First-principles data

RPBE//rev-vdW-DF2 run on elementary step H2* → 2H* on Ru(0001) in the presence of 3.9 C2H5* per nm², supercell area of 1.02 nm² (remark: not checked against measurements; an adsorbed state may be short-lived) finished: energy of reaction with all species adsorbed separately = -0.62 eV
RPBE//r2SCAN+rVV10 run on otherwise clean Si(001)-2×1, with its top layer of Ge, reaction SiHCl* → SiH* + Cl* (decomposition of an adsorbed fragment; the group's Cl moves to a surface Ge atom that is three or more bonds from its site) bridging neighbouring atoms of two dimers in one row (Ge and Ge), 2.36 nm² cell (remark: not checked against measurements; a state with two lone dangling bonds may have a lower, spin-polarized form; the initial surface has a lower form) finished: E_rxn = 0.04 eV
r2SCAN+rVV10//rev-vdW-DF2 run on reaction Mo((CH3)3CN)2(HN(CH3)2)N* → Mo((CH3)3CN)2N* + HN(CH3)2* on Mo/N-terminated β-Mo2N(001) (remark: this method puts whole depositions too far uphill; the program warned about an electronic state) finished: energy of reaction with all species adsorbed separately = -0.80 eV
r2SCAN+rVV10//rev-vdW-DF2 run on the reaction MoCl4* + B* → MoCl3* + BCl* on Mo(110) (remark: this method puts whole depositions too far uphill) finished: energy of reaction with all species adsorbed separately = 1.12 eV
RPBE//rev-vdW-DF2 run on the reaction cyclo[CCHCHCHCHCH]* + O* → cyclo[CCCHCHCHCH]* + OH* on Ir(111) (remark: not checked against measurements) finished: energy of reaction with all species adsorbed separately = -0.05 eV
PBE0-D3(BJ) on r2SCAN+rVV10 geometries run on a-SiO2, reaction Si-O + HBr → Si-Br + H-O of one molecule with one Si-O bond, single 1.64 Å bond picked for low TS energy, attacked Si 4-fold coordinated by O, leaving O 2-fold coordinated by Si, bond angle at that O 128° (remark: the same calculation in r2SCAN+rVV10 missed its lab check on reaction energies; a learned potential made the glass) finished: energy change on reaction, starting from the free gas and the gas-free glass (negative when favoured) = -0.08 eV
r2SCAN+rVV10//rev-vdW-DF2 run on surface reaction Al(CH3CH(CH2)CH3)Cl2(ads) → AlCl2(ads) + CH3CH(CH2)CH3(ads) on the Al termination of Al3Ti(110) (remark: this method puts whole depositions too far uphill) finished: energy of reaction with all species adsorbed separately = 0.41 eV
HSE06-D3(BJ)//r2SCAN+rVV10 with a CCSD(T) cluster correction run on H-terminated Si(001)-(2×1) under +3.0% in-plane strain, reaction H* + H* → H2(g) (recombinative desorption) at the two atoms of one dimer (Si-H and Si-H), 2.51 nm² supercell (remark: not checked against measurements) finished: reaction energy with products at infinite separation = 2.10 eV, ΔEr to the adsorbed product state, prior to desorption = 2.06 eV, product desorption energy = 0.04 eV
optB88-vdW//r2SCAN+rVV10 run on bare W(110), reaction HfCp(NMe2)3 → C11H22HfN3* + H* (by C-H scission; HfCp(NMe2)3 = (cyclopentadienyl)tris(dimethylamido)hafnium) at a full inhibitor layer of 1,3-dimethylimidazol-2-ylidene (bound by IMe → C5H7N2* + ½ H2; 3.4 per nm²), 1.48 nm² cell (remark: not checked against measurements; a product has no bond to the surface, and might desorb) finished: reaction energy to the adsorbed products, relative to the separated reactants = -0.06 eV
r2SCAN+rVV10 run on otherwise clean silicon(001)-2×1 with one phosphorus atom in the nearest like top site not bonded to the site, reaction H* + H* → H2(g) (recombinative desorption) at neighbouring atoms of two dimers in one row (Si-H and Si-H), 2.36 nm² supercell (remark: not checked against measurements; a bare dimer is flat rather than buckled in some state) finished: reaction energy with products at infinite separation = 2.03 eV, ΔEr to the adsorbed product state, prior to desorption = 2.13 eV
RPBE//rev-vdW-DF2 run on Al(C2H5)3F(a) → Al(C2H5)2F(a) + C2H5(a) at the Al-terminated RuAl(100) surface (remark: this method puts whole depositions too far uphill) finished: energy of reaction with all species adsorbed separately = -0.31 eV
r2SCAN+rVV10//rev-vdW-DF2 run on the reaction CHCCH* → CHC* + CH* on Cu(111) (remark: not checked against measurements) finished: energy of reaction with all species adsorbed separately = 0.97 eV
rev-vdW-DF2//r2SCAN+rVV10 run on bare (100) face of TiN, reaction Mo(MeCp)(CO)2(NO) → O* + C8H7MoNO2* (Mo(MeCp)(CO)2(NO) = dicarbonyl(methylcyclopentadienyl)(nitrosyl)molybdenum) at a full inhibitor layer of bis(dimethylamino)dimethylsilane (bound by SiMe2(NMe2)2 → SiC4H12N* + C2H6N*; 1.1 per nm²), less one molecule per cell,, surface cell area 1.78 nm² (remark: not checked against measurements; its electronic state is in doubt) finished: reaction energy to the adsorbed products, relative to the separated reactants = -2.78 eV
r2SCAN+rVV10//rev-vdW-DF2 run on Cl loss from SiCl3I* to give SiCl2I* and Cl* on the Si-terminated (10-11) facet of hexagonal-phase MoSi2 (remark: not checked against measurements; the surface itself rearranges) finished: energy of reaction with all species adsorbed separately = -1.27 eV
optB88-vdW//rev-vdW-DF2 run on H atom transfer from adsorbed TaHCl4 to the Al-terminated Al3Ta(110) surface, leaving TaCl4* (remark: this method puts whole depositions too far uphill; the program warned about an electronic state) finished: energy of reaction with all species adsorbed separately = -0.08 eV
r2SCAN+rVV10 run on OH-terminated amorphous HfO2 (6.7 OH nm⁻²), reaction O-H* + Ru(EtCp)2 → O-Ru(EtCp)* + EtCpH (Ru(EtCp)2 = bis(ethylcyclopentadienyl)ruthenium) at a full inhibitor layer of acetic acid (bound by AcOH + OH* → C2H3O2* + H2O; 6.7 per nm²), less one molecule per cell,, surface cell area 1.19 nm² (remark: not checked against measurements; a surface atom is drawn up, over an unknown barrier; one patch of a glass that a learned potential made; other bonds change too) finished: reaction energy to the adsorbed products, relative to the separated reactants = 1.28 eV, reaction energy from the separated reactants to the separated products = 2.48 eV
ωB97M-V//r2SCAN+rVV10 run on amorphous Al2O3 with 7.2 OH per nm², reaction benzaldehyde → benzaldehyde* (bound by its C and its O), 1.11 nm² cell (remark: not checked against measurements; one patch of a glass that a learned potential made; the product is barely a minimum; the slab has a lower form) finished: reaction energy to the adsorbed products, relative to the separated reactants = -0.30 eV
RPBE//rev-vdW-DF2 run on bond scission in adsorbed CH3CH2CH yielding CH3CH2C* + H* on the Ni/Si termination of NiSi(010) (Miller indices for b < a < c) (remark: not checked against measurements) finished: energy of reaction with all species adsorbed separately = 0.27 eV
optB88-vdW//rev-vdW-DF2 run on Al(CH3CH(CH2)CH3)2(MeC(NMe)2)* dissociation to Al(CH3CH(CH2)CH3)(MeC(NMe)2)* + CH3CH(CH2)CH3* on Al/Rh-terminated RhAl(110), Me-amd: N,N'-dimethylacetamidinate (remark: this method puts whole depositions too far uphill) finished: energy of reaction with all species adsorbed separately = -0.36 eV
RPBE//rev-vdW-DF2 run on the reaction SiCl2* → SiCl* + Cl* on Sc/Si-terminated ScSi(010) (axes c < a < b) (remark: not checked against measurements; the program warned about an electronic state; a bond is so stretched that an adsorbate may be little more than its pieces) finished: energy of reaction with all species adsorbed separately = -1.27 eV
r2SCAN+rVV10//rev-vdW-DF2 run on Rh(CH2CHCH2)2* → Rh(CH2CHCH2)(CH2CHCH)* + H* on Rh(111) (remark: this method puts whole depositions too far uphill; the slab's lower magnetic state isn't used) finished: energy of reaction with all species adsorbed separately = -0.62 eV
r2SCAN+rVV10 run on non-crystalline SiC hydrogenated to 42 at.% H (cell formula Si40C44H60), reaction Si-C + HF → Si-F + H-C of one molecule with one Si-C bond, at one typical 1.89 Å bond of the attacked SiC4 unit, leaving-group C attached to 2 H and 2 Si, its other bonds at 105°, 107° and 115° to this one (remark: this method missed its lab check on reaction energies; the glass is a bond-switching model) finished: energy change on reaction, starting from the free gas and the gas-free glass (negative when favoured) = 0.07 eV